Calculated properties

- HfSnZr2O6S2 (Fmm2), Cu substituting for Zr, 1 in 4: DFT-PBEsol mean distance from the doped site to its 4 nearest neighbours 2.145 Å, change in volume per atom 7.065 %
- WMo$_{2}$ (P$\bar{3}$m1, #164), point defect Cr$_{W}$, 25% Cr substitution: LDA (VWN) density of states within about 0.4 eV of the Fermi level 0.695 states/eV per atom
- Ga$_{3}$SbAs$_{2}$ (P3m1, #156), neutral point defect V$_{Ga}$ (site 1 of 6), 48-atom supercell, referenced to the pure elements: PET-OMat-S (machine-learned potential) formation energy 2.71 eV
- (001)-oriented AlNO$_{4}$ surface (P2$_{1}$, #4), 7.9 Å slab: PW91 ionization potential 8.27 eV
- SnGeSi$_{4}$N$_{8}$ (Pm, #6): DFT-PBE lattice constant a 7.889 Å, lattice constant b 3.039 Å, lattice constant c 7.966 Å
- (001)-oriented HfP surface (Fm$\bar{3}$m, #225), 7.9 Å slab: DFT-PBE surface energy 0.73 J/m2
- Al2Cu, (101) film, about 10 Å thick: PW91 density of states within about 0.2 eV of the Fermi level 0.408 states/eV per atom
- (001)-oriented rock-salt CdS surface (Fm$\bar{3}$m, #225), 10.8 Å slab: PET-OMat-S+D3(BJ) (machine-learned potential) surface energy 0.56 J/m2
- (100)-oriented ordered ReSi$_{0.5}$Ge$_{0.5}$ surface (P2$_{1}$, #4), 9.6 Å slab: DFT-PBE work function 4.49 eV
- trigonal Se, neutral point defect V$_{Se}$, 27-atom supercell, referenced to the pure elements: r2SCAN+D3(BJ) (remark: doubtful: it includes the strain energy of another functional's geometry) formation energy 1.29 eV
- ordered In$_{0.5}$Ga$_{0.5}$Se (P$\bar{3}$m1, #164), ultrathin sheet, 1L nanosheet: MACE-MPA-0+D3(BJ) (machine-learned potential) formation energy -0.47 eV/atom
- alpha-quartz GeO2 (P3121), (0001) surface, 7.5 Å film: DFT (LDA) mean distance to the nearest neighbour 1.749 Å, distance between the film's outermost nuclei 5.509 Å
- Ti3Sn (Cmcm), (001) surface, 7.0 Å film: r2SCAN+rVV10 theoretical band gap 0.00 eV
- Fe$_{3}$Co$_{2}$Ni$_{3}$ (P$\bar{4}$m2, #115): DFT-PBEsol density of states within about 0.4 eV of the Fermi level 0.885 states/eV per atom, spin polarisation near the Fermi level -48.73 %, largest spin moment on one atom 2.633 μB
- ordered Cd$_{0.8}$Zn$_{0.2}$Te (Imm2, #44): DFT-r2SCAN electron effective mass 0.09 m_e
- ScBiSb2Te6, neutral Te vacancy (site 2 of 6) in a sheet, 20-atom cell: r2SCAN+rVV10 (remark: doubtful) electron affinity 4.65 eV
- ordered In$_{0.75}$Ga$_{0.25}$P (R3m, #160): PBE+D3 (remark: doubtful: it includes the strain energy of another functional's geometry) formation energy -0.26 eV/atom
- TiNbRu$_{2}$ (Fm$\bar{3}$m, #225): DFT-PBE lattice constant a 6.256 Å
- Nb4Zn3Al6Si3 (Pmm2): PW91 density of states within about 0.4 eV of the Fermi level 0.270 states/eV per atom
- Sn2SSe, sheet: DFT (LDA) (remark: doubtful) electron affinity 3.80 eV
- InGaSbAs (R3m, #160): DFT-PBEsol lattice constant a 4.314 Å, lattice constant c 21.11 Å, density 5.582 g/cm³, mean distance to the nearest neighbour 2.548 Å, shortest distance between two atoms 2.453 Å
- (100)-oriented LiFeP surface (P4/nmm, #129), 9.2 Å slab: WC (remark: doubtful: it includes the strain energy of another functional's geometry) surface energy 1.83 J/m2
- Ba$_{2}$ZnBiSb (Ima2, #46): LDA (VWN) (remark: doubtful: the gap is so narrow that the bands may be inverted) electron effective mass 0.61 m_e
- (001)-oriented cubic RuSe$_{2}$ surface, 5.9 Å slab: DFT-PBEsol ionization potential 4.88 eV
- Bi4SSeTe4 (C2/m): PET-OMAD-S+D3(BJ) (machine-learned potential) lowest optical phonon at the zone centre (negative if imaginary) 41.53 cm⁻¹
- (001)-oriented Co$_{3}$Pd$_{2}$ surface (C2/m, #12), 12.3 Å slab: MEAM (force field) surface energy 2.19 J/m2
- (010)-oriented PtPd$_{3}$Ni$_{2}$Si$_{3}$ surface (Amm2, #38), 15.9 Å slab: DFT-PBEsol density of states within about 0.2 eV of the Fermi level 0.296 states/eV per atom
- Ti$_{6}$C$_{5}$N (P$\bar{3}$m1, #164), point defect Hf$_{Ti}$ (site 3 of 3), 4.17% Hf substitution: DFT-r2SCAN density of states within about 0.4 eV of the Fermi level 0.190 states/eV per atom
- CsAg3Cl4 (Pm-3m): MACE-MPA-0 (machine-learned potential) formation energy -0.71 eV/atom
- α-Zr: DFT-PBE lattice constant a 3.231 Å, lattice constant c 5.179 Å, density 6.471 g/cm³, mean distance to the nearest neighbour 3.191 Å, shortest distance between two atoms 3.191 Å [measured: a = 3.23, c = 5.15 Å (hcp, polycrystal, 97.6% purity, textured), density 6.5 g/cm³ (α, hcp, 298 K)]
- (11$\bar{2}$0)-oriented CuGaOS surface (P3m1, #156), 6.9 Å slab: PBEsol+D3(BJ) (remark: doubtful: it includes the strain energy of another functional's geometry) surface energy 0.65 J/m2
- Ga$_{4}$TeSe$_{2}$S (P2/m, #10), ultrathin sheet, 1L nanosheet: PBE+D3(BJ) mean distance to the nearest neighbour 2.462 Å, height between the outermost atoms 5.048 Å, lattice constant a 3.819 Å, lattice constant b 6.582 Å